Zn on Si's site near the interface of amorphous SiO2 on amorphous InGaZnO4, 0.5 Å into the amorphous SiO2 from interface 2, at a site bonded to 4 O / DFT-HSE06 (remark: one site in one model; includes a wider rearrangement of the stack; involves a charge at which the stack's own anions bond to each other; not converged with the cell's size; this method missed its lab check) / U_eff = E(q+1) + E(q−1) − 2E(q) at q = -1: 0.34 eV
Si in Fd-3m, no. 227, Be interstitial at the interstitial-type Frank partial dislocation, Burgers vector 1/3⟨111⟩, line along ⟨110⟩, fault plane (111), core structure: 5/7 ring, with every atom fourfold, one defect per 15.4 Å of line / DFT-r2SCAN / shortest bond length of Be at the dislocation core in the 0 charge state: 2.13 Å / Löwdin Q(Be), core site, charge state 0: 1.33 e / distance r from the core center, most stable site, charge state 0: 2.0 Å / percentage excess in Voronoi volume, in the pristine core, at its preferred site in charge state 0: 2.4 %